Q: What does r2SCAN give for YPd in Pm-3m?
A: The density is 7.563 g/cm³, the mean distance to the nearest neighbour is 3.031 Å, the lattice constant a is 3.500 Å and the shortest distance from Pd to another atom is 3.031 Å.

Task: estimate the PBEsol result for RuPtNi4 in C2/m.
Answer: density 12.54 g/cm³, mean distance to the nearest neighbour 2.502 Å, lattice constant a 8.064 Å, lattice constant b 3.521 Å, lattice constant c 5.227 Å and β of the conventional cell 108.7 °

Q: What does r2SCAN give for Au2Ag3NiIn2 in Amm2?
A: The density is 12.04 g/cm³, the mean distance to the nearest neighbour is 2.842 Å, the lattice constant a is 4.674 Å, the lattice constant b is 5.781 Å, the lattice constant c is 10.27 Å and the mean distance from the Ag site to its 12 nearest neighbours is 2.908 Å.

Q: What does PBEsol give for PbKF3 in Pm-3m?
A: The density is 4.672 g/cm³, the mean distance to the nearest neighbour is 2.577 Å, the lattice constant a is 4.759 Å and the mean distance from the Pb site to its 6 nearest neighbours is 2.380 Å.

Q: What does r2SCAN give for MgCdSn2Sb4 in I-4?
A: The density is 5.126 g/cm³, the mean distance to the nearest neighbour is 2.826 Å, the lattice constant a is 6.565 Å, the lattice constant c is 38.84 Å and the mean distance from the Cd site to its 4 nearest neighbours is 2.828 Å.

Task: estimate the r2SCAN result for Cr8Ni in I4/mmm.
Answer: density 7.814 g/cm³, mean distance to the nearest neighbour 2.407 Å, lattice constant a 8.427 Å, lattice constant c 2.841 Å and mean distance from the Ni site to its 14 nearest neighbours 2.624 Å

Q: What does r2SCAN give for SrMn7O12 in Im-3 (-3% biaxial strain in the (001) plane)?
A: The density is 5.605 g/cm³, the mean distance to the nearest neighbour is 1.951 Å, the shortest distance from Sr to its first shell of neighbours is 2.598 Å, the longest distance from Sr to its first shell of neighbours is 2.714 Å and the strain normal to the (001) plane is 3.102 %.

Task: estimate the r2SCAN result for CoIr2Hf4 in R-3m.
Answer: density 14.67 g/cm³, mean distance to the nearest neighbour 2.759 Å, lattice constant a 4.532 Å, lattice constant c 22.09 Å and mean distance from the Hf site to its first shell of neighbours 2.911 Å

Task: estimate the r2SCAN result for TaZrMg2N4 in Cmmm.
Answer: density 7.327 g/cm³ and mean distance to the nearest neighbour 2.147 Å

Q: What does r2SCAN+rVV10 give for Nb3Se2Te4 in P-6m2?
A: The density is 6.607 g/cm³, the mean distance to the nearest neighbour is 2.739 Å, the lattice constant a is 3.603 Å, the lattice constant c is 21.18 Å and the mean distance from the Nb site to its 6 nearest neighbours is 2.739 Å.

Q: What does PBEsol give for Ni2AgCu2 in I4mm?
A: The density is 9.727 g/cm³, the mean distance to the nearest neighbour is 2.476 Å, the lattice constant a is 2.620 Å, the lattice constant c is 17.52 Å and the mean distance from the Ni site to its 12 nearest neighbours is 2.533 Å.

Task: estimate the PBEsol result for Co6VNb in P-6m2.
Answer: density 9.410 g/cm³, mean distance to the nearest neighbour 2.435 Å, lattice constant a 5.017 Å, lattice constant c 4.027 Å and mean distance from the Co site to its 12 nearest neighbours 2.490 Å

Q: What does r2SCAN give for MnK3Cl5 in I4/mcm (ferromagnetic (101) planes stacked antiferromagnetically)?
A: The density is 2.285 g/cm³ and the mean distance to the nearest neighbour is 2.721 Å.

Q: What does PBEsol give for TiTaCa2O6 in R3?
A: The density is 5.752 g/cm³, the mean distance to the nearest neighbour is 2.051 Å, the lattice constant a is 5.503 Å, the lattice constant c is 13.37 Å and the mean distance from the Ti site to its 6 nearest neighbours is 1.977 Å.

Q: What does HSE06 give for BaMn2F6 in P-31m?
A: The density is 3.958 g/cm³, the mean distance to the nearest neighbour is 2.182 Å, the lattice constant a is 5.630 Å, the lattice constant c is 5.521 Å and the mean distance from the Ba site to its 6 nearest neighbours is 2.624 Å.

Q: What does r2SCAN give for MnMoCl5 in C2/c?
A: The density is 2.909 g/cm³, the mean distance to the nearest neighbour is 2.382 Å, the lattice constant a is 9.523 Å, the lattice constant b is 9.558 Å, the lattice constant c is 9.495 Å and the β of the conventional cell is 119.9 °.